Simulation summary

[GGA-PBE] W₂Ni₃Si in #166: shear modulus G = 144.4 GPa, Young's modulus of elasticity = 368 GPa
[r²SCAN+D4] P4S10 in R3: formation energy per atom = -0.18 eV atom⁻¹; vs observed: P2S5 (P-1): formation enthalpy = -186 kJ/mol, or -0.275 eV/atom
[r²SCAN+rVV10] PbPtBr₆ in #82: mass density = 6.12 g/cc, E_compound − E_competing phases = 57 meV/atom, E_coh per atom = 2.84 eV atom⁻¹
[r²SCAN+U] LiAsF₆ (lithium hexafluoroarsenate) in #148: magnetization M = 0.00 Bohr magnetons per atom
[r²SCAN+U] Cs₂NiPdF₆ in #166: magnetization M = 0.20 Bohr magnetons per atom
[r²SCAN] double perovskite Ba₂YBiO₆: mass density = 6.96 g/cc, E_compound − E_competing phases = 7 meV/atom, E_coh per atom = 5.40 eV atom⁻¹
[r²SCAN] monoclinic lithium indium chloride in #12: average volume per atom = 21.3 Å3/atom
[r²SCAN] Li₂AgGeO₄ in #129: magnetization M = 0.00 Bohr magnetons per atom